{"formula": "the aqueous cleavage of the Si-N bond of SiF3-NHSi(NH2)3 (a cluster model of silicon nitride) by water", "case": "3 further explicit waters, in pure water, associative path", "xc": "PBE0-D3(BJ)/SMD//B3LYP-D4", "remark": "this method missed its lab check; the vibrations don't confirm a saddle", "ΔG of TS1 for Si-O bond formation at 25 °C with respect to the separate reactants [kJ/mol]": 17.6}
{"formula": "ZnInGaO4 (indium gallium zinc oxide)", "sg": "R3m, No. 160", "case": "Gd_Ga center, ordered model, q = 0, defect density 1e20 cm⁻³, orientational average", "xc": "HSE06 (partly with r²SCAN force constants) + T-matrix and Boltzmann transport", "remark": "the same calculation in r2SCAN missed its lab check; the real, disordered material conducts heat much less well", "lattice thermal conductivity κ_L at 200 K [W/(m·K)]": 31.7, "lattice thermal conductivity κ_L at 400 K [W/(m·K)]": 14.5, "lattice thermal conductivity κ_L at 600 K [W/(m·K)]": 9.49}
{"formula": "hexagonal lanthana", "sg": "P-3m1, No. 164", "case": "(Si_La–V_O) defect complex, charge 0, spin 1/2, on the O site with 4 La at a mean 2.39 Å, about Cs symmetry, nucleus: Si with 3 O at 1.71 to 1.74 Å, part of the defect, 3.96 Å from the atom with the most spin", "xc": "HSE06 hybrid DFT", "remark": "this charge is never the stable one", "atomic spin population (Voronoi partitioning) [electrons]": 0.019, "s-projected spin magnetization within the atom's PAW sphere [electrons]": 0.005, "integrated p spin density inside the atomic PAW sphere [electrons]": 0.004}
{"formula": "hydroxylated wurtzite ZnO(10-10) (OH_t 3.0 nm⁻², OH_br 3.0 nm⁻², H2O 3.0 nm⁻²)", "case": "C atom (in C4H10AlO; bonded to 3 H and Al) of the adsorbed product of the step O-H* + AlMe2(OiPr) → O-AlMe(OiPr)* + CH4, coverage = 0.75/nm2", "xc": "r²SCAN ΔSCF on r²SCAN+rVV10 geometries", "remark": "not checked against measurements; the product may have lower forms", "C 1s core-level shift (CLS) referenced to C coordinated by 3 H and Al in the free Al(CH3)2(OiPr) molecule [eV]": -1.30, "initial-state part of the C 1s shift (relative to C bonded to 3 H and Al in gaseous AlMe2(OiPr)) [eV]": -0.50, "core-hole screening (final-state) term of the C 1s binding energy shift w.r.t. C with 3 H and one Al neighbors in gas-phase DMAI [eV]": -0.80}